Calculated properties

Formula, System, Theory, Remark, Enthalpy relative to the separated reactants at 298 K [kJ/mol]
the product complex of the gas-phase ligand exchange InH2Cl + AlH3 → InH3 + AlH2Cl, singlet, ωB97M-V//ωB97X-D3(BJ), not checked against measurements, -142.1
gas-phase adduct of NiCl2 with Si2Cl6 preceding the silylation step that forms Ni(SiCl3)Cl and SiCl4, triplet multiplicity, ωB97M-V//ωB97X-D3(BJ), not checked against measurements, -40.0
pre-reactive complex in the gas-phase reaction of InCl3 with CH3CH(CH3)OH forming In(CH3CH(CH3)O)Cl2 and HCl, spin singlet, PW6B95-D3(BJ)//ωB97X-D3(BJ), not checked against measurements, -95.6
the product complex of the gas-phase abstraction Al(CH3)2Cl + NH2 → Al(CH2)(CH3)Cl + NH3, doublet, r²SCAN-D4//ωB97X-D3(BJ), not checked against measurements, -147.1
gas-phase product complex Rh(CH3C(O)O)F5·HF from the protonolysis RhF6 + CH3C(O)OH, on the quartet potential energy surface, PBE0-D3(BJ)//ωB97X-D3(BJ), not checked against measurements, -110.2
an intermediate of the gas-phase ligand exchange MoH(O)2Cl + AlH3 → MoH2(O)2 + AlH2Cl, "singlet, whose only reacting bonds are the old Mo-Cl and the new Mo-H", PBE0-D3(BJ)//ωB97X-D3(BJ), not checked against measurements, -169.4
pre-reactive complex for gas-phase ligand exchange between W(CH3)F5 and Al(CH3)3 to form W(CH3)2F4 and Al(CH3)2F, spin singlet, PW6B95-D3(BJ)//ωB97X-D3(BJ), not checked against measurements, -30.6
intermediate of the gas-phase ligand exchange Co(Me-amd)2 + AlCl3 → Co(Me-amd)Cl + Al(Me-amd)Cl2, "quartet, with both the old and the new bonds; Me-amd: N,N'-dimethylacetamidinate", r²SCAN-D4//ωB97X-D3(BJ), not checked against measurements, -231.0